## tetragonal AlGaSb<sub>2</sub> in P-4m2, P-4m2 site ordering, fraction of unlike pairs = 67%
HSE results
energy relative to the P-4m2 order with 22% unlike pairs: 1.879 meV/atom

## tetragonal Hg<sub>3</sub>S<sub>2</sub>Se in P-4m2, P-4m2 site ordering, fraction of unlike pairs = 44%
r²SCAN results
energy relative to the P-4m2 order with 22% unlike pairs: 0.709 meV/atom